Computed values

* NH2 adsorbed on bare RuO2(110), coverage 0.85 per nm², intact: r2SCAN+rVV10 (remark: the slab's magnetism is unchecked; the slab's magnetism is probably much exaggerated) shortest N_ads–Ru_surf bond distance 1.88 Å, largest Δd(N-H) on adsorption -0.012 Å